Simulation summary

- acac* + CH₃OH* → Hacac* + CH₃O* on Ru(101̄5), Hacac: acetylacetone (enol), acac: acetylacetonate: harmonic transition-state theory on RPBE//rev-vdW-DF2 (remark: a lower minimum lies just before the saddle) lg(k_f/s⁻¹) at 200 °C, site-normalised, unit coverages 8.4, lg(k_f/s⁻¹) at 300 °C, site-normalised, unit coverages 9.1, lg(k_f/s⁻¹) at 400 °C, site-normalised, unit coverages 9.5
- Rh(C₂H₅)(CO)₂* dissociation into Rh(CO)₂* and C₂H₅* on Rh(111): harmonic transition-state theory on rev-vdW-DF2 (remark: this method missed its lab check on barriers) log10 k_f(200 °C) in s⁻¹ 8.3, log10 k_f(300 °C) in s⁻¹ 9.0, log10 k_f(400 °C) in s⁻¹ 9.5, log10 of the reverse rate constant in s⁻¹ at 300 °C, per site at unit coverages 9.4
- NH₂NH* dissociation into NH₂* and NH* on Mo(321): harmonic transition-state theory on optB88-vdW//rev-vdW-DF2 (remark: the same calculation in rev-vdW-DF2 missed its lab check on barriers) log10 k_f(200 °C) in s⁻¹ 9.8, log10 k_f(300 °C) in s⁻¹ 10.5, log10 k_f(400 °C) in s⁻¹ 11.0, log10 of the reverse rate constant in s⁻¹ at 300 °C, per site at unit coverages -15.0